| formula | symmetry | case | theory | E_f [eV] |
|---|---|---|---|---|
| rhombohedral bismuth indium oxide Bi3InO6 | R-3 | neutral O vacancy, in the oxygen-rich limit | r²SCAN | 3.5 |
| hexagonal barium lead oxide BaPb3O4 | P-62c | neutral O vacancy, in the oxygen-rich limit | r²SCAN+rVV10 | 3.6 |
| orthorhombic platinum cadmium antimonide Pt2CdSb | Pbcm | neutral Cd vacancy, in the cadmium-rich limit | r²SCAN+rVV10 | 2.4 |
| tetragonal silver tin selenide Ag4SnSe5 | I4/m | neutral Ag vacancy, in the silver-rich limit | r²SCAN+rVV10 | 0.8 |
| trigonal intermetallic NiAuSn2 | P-3m1 | neutral Sn vacancy, in the tin-rich limit | r²SCAN | 1.9 |
| orthorhombic intermetallic LaMgAg4 | Cmmm | neutral La vacancy, in the lanthanum-rich limit | r²SCAN | 2.7 |
| orthorhombic lead technetium oxide PbTcO3 | Imma | neutral O vacancy, in the oxygen-rich limit | r²SCAN | 4.2 |
| SrPd3O4 | Pm-3n | neutral O vacancy, O-rich | r²SCAN | 3.5 |